DFT results

| Formula | Method | Shortest bond from adsorbate O to surface Cu [Å] | Longest O-C bond length within the adsorbate [Å] | C-C bond length within the adsorbate [Å] |
|---|---|---|---|---|
| OC(O)C(O)O* on Cu(111) | rev-vdW-DF2 | 2.04 | 1.35 | 1.54 |